DFT results

According to rev-vdW-DF2, the reaction MoCp(CO)2(NO)* → MoCp(CO)2* + NO* on Mo(110) precovered with 4.6 H per nm² (1.75 nm² cell) (remark: this method missed its lab check on clean surfaces' barriers; only an estimate, as no saddle converged) has an activation barrier from the adsorbed reactant of 0.68 eV, an energy of the transition state relative to the gas-phase reactant of -5.41 eV and an energy of the transition state less that on the clean surface, both relative to the gas of 0.22 eV. At the RPBE//rev-vdW-DF2 level, CH<sub>3</sub>CH<sub>2</sub>CH<sub>2</sub>CH<sub>2</sub>* → CH<sub>3</sub>CH<sub>2</sub>CH<sub>2</sub>CH* + H* on Ru(0001) shows an activation barrier from the adsorbed reactant of 0.34 eV. At the optB88-vdW//rev-vdW-DF2 level, the reaction SiBr* → Br* + Si* on Si-terminated HfSi(210) (axes b < c < a) (remark: the same calculation in rev-vdW-DF2 missed its lab check) shows an activation barrier from the adsorbed reactant of 0.12 eV. At the optB88-vdW//rev-vdW-DF2 level, the reaction SiF3N(CH3)2* → N(CH3)2* + SiF3* on Si-terminated IrSi(011) (axes b < a < c) (remark: the same calculation in rev-vdW-DF2 missed its lab check) shows an activation barrier from the adsorbed reactant of 0.26 eV and an energy of the transition state relative to the gas-phase reactant of -0.75 eV. According to RPBE//rev-vdW-DF2, splitting of Rh(C<sub>2</sub>H<sub>5</sub>)(PF<sub>3</sub>)<sub>2</sub>* into co-products Rh(PF<sub>3</sub>)<sub>2</sub>* and C<sub>2</sub>H<sub>5</sub>* on the (111) face of rhodium has an activation barrier from the adsorbed reactant of 0.67 eV. According to r2SCAN+rVV10//rev-vdW-DF2, the reaction SiCl* → Cl* + Si* on Mo/Si-terminated tetragonal MoSi2(110) (remark: the same calculation in rev-vdW-DF2 missed its lab check; an earlier saddle may be higher) has an activation barrier from the adsorbed reactant of 0.18 eV. According to r2SCAN+rVV10//rev-vdW-DF2, the reaction SiFI* → SiF* + I* on Ni/Si-terminated NiSi(111) (remark: the same calculation in rev-vdW-DF2 missed its lab check; the surface itself rearranges; an adsorbate has partly split; the saddle has no imaginary mode on a rigid slab; the saddle is mainly another motion than the bond's breaking) has an activation barrier from the adsorbed reactant of 0.10 eV. According to r2SCAN+rVV10//rev-vdW-DF2, the reaction Ti(NH2)Cl3* → Ti(HCl)(NH)Cl2* on N/Ti-terminated TiN(100) (remark: the same calculation in rev-vdW-DF2 missed its lab check) has an activation barrier from the adsorbed reactant of 2.97 eV.